Computed values

SnGeS3 [P21/c] / r2SCAN+rVV10 / formation energy of a surface S vacancy: 1.61 eV